Formula & Space group & Case & Functional & Result \\
\hline
PbGeC$_{2}$ & P$\bar{4}$m2 & -1% uniaxial strain along [110] & PET-OMat-S (machine-learned potential) & lowest optical-branch frequency at the BZ center (negative for an imaginary mode) 130.0 1/cm \\
GeSi3 & P-4m2 & - & GGA-PBEsol & lowest optical-branch frequency at the BZ center (negative for an imaginary mode) 112.4 1/cm \\
ordered ScGa$_{0.5}$Al$_{0.5}$S$_{3}$ & R3 & - & GGA-PBEsol & lowest optical-branch frequency at the BZ center (negative for an imaginary mode) 82.34 1/cm; mean clamped-ion dielectric constant 9.148; orientationally averaged refractive index in the long-wavelength limit 3.025 \\
alpha-rhombohedral boron & - & +1.5% uniaxial strain along [1-100] & r²SCAN & lowest optical-branch frequency at the BZ center (negative for an imaginary mode) 485.9 1/cm \\
Hf3SnS8 & P-4m2 & - & MACE-MPA-0 (machine-learned potential) & lowest optical-branch frequency at the BZ center (negative for an imaginary mode) -33.17 1/cm \\
Sc2Te3 & - & sheet & LDA & lowest optical-branch frequency at the BZ center (negative for an imaginary mode) 51.00 1/cm \\
CuAg$_{3}$Cl$_{4}$ & P$\bar{4}$3m & - & PET-OMat-S (machine-learned potential) & lowest optical-branch frequency at the BZ center (negative for an imaginary mode) 17.83 1/cm \\
PbZnSe$_{2}$ & P3m1 & - & PET-MAD-S 1.6 (machine-learned potential) & lowest optical-branch frequency at the BZ center (negative for an imaginary mode) -38.16 1/cm \\
ordered CaZr$_{0.5}$Ti$_{0.5}$O$_{3}$ & P4mm & - & rigid-ion Morse (force field) & lowest optical-branch frequency at the BZ center (negative for an imaginary mode) -187.4 1/cm \\
Lu$_{2}$FeCoC$_{2}$ & Pmmm & - & PET-OMat-S (machine-learned potential) & lowest optical-branch frequency at the BZ center (negative for an imaginary mode) 94.94 1/cm \\
GaSe & - & sheet & PET-MAD-S 1.6 (machine-learned potential) & lowest optical-branch frequency at the BZ center (negative for an imaginary mode) 54.07 1/cm \\
CuInSSe & Cc & - & SevenNet-0 (machine-learned potential) & lowest optical-branch frequency at the BZ center (negative for an imaginary mode) 52.92 1/cm \\